Simulation summary

* CsBrF6 (cesium hexafluorobromate) (R-3): WC calculated lowest direct bandgap 4.034 eV
* Cd3S2Se (P3m1), -2% biaxial strain in the (0001) plane: Stillinger-Weber (force field) volume per atom 25.0 Å³ per atom
* zincblende zinc sulphide: LDA Hill shear modulus 35.38 GPa, VRH Young's modulus 92.79 GPa, elastic stiffness constant C11 111.6 GPa, elastic stiffness constant C12 67.17 GPa, elastic stiffness constant C44 48.33 GPa; vs experimental value: shear modulus = 32.3 GPa (sphalerite, isotropic polycrystal average), Young's modulus = 74.5 GPa (Cleartran grade), C11 = 104.62 GPa (cubic, single crystal, 298 K, constant E), C12 = 62.7 GPa (zinc blende), C44 = 46 GPa (cubic)
* ordered Sc0.75Ga0.25N (Cmmm): LDA (remark: without LO-TO splitting) highest-frequency Γ mode without LO–TO splitting 680 cm-1
* MgZnAl4O8 (F-43m), +1.5% biaxial strain in the (001) plane: PBE0@PBE calculated lowest direct bandgap 6.753 eV
* MnAl (Pm-3m), on the lattice of MnPt: LDA maximum atom-resolved spin moment 2.296 Bohr magnetons; vs experimental value: unstrained MnAl (τ, P4/mmm): ordered moment = 1.94 μB (for Mn)
* GeSb2S2Te2 (Cm): HSE calculated bandgap 0.16 eV
* BaSrZrSnO6 (F-43m): LAK CBM effective mass 0.46 m_e
* PtCoOSe (R3m): PET-MAD-S 1.6 (machine-learned potential) lowest optical phonon frequency at Γ (imaginary shown as negative) 105.1 cm-1
* In3Ag5O4 (C2/m): GGA-PBE volume per atom 20.4 Å³ per atom
* ZnGeN2 (zinc germanium nitride) (R-3m), (10-10) plane strained biaxially by +1%: r²SCAN CBM effective mass 0.34 m_e
* WTa3N4 (P2/m), in the WMo3N4 lattice: GGA-PBE mean nearest-neighbour distance 2.178 Å, average distance from the Ta site to its 6 nearest neighbors 2.187 Å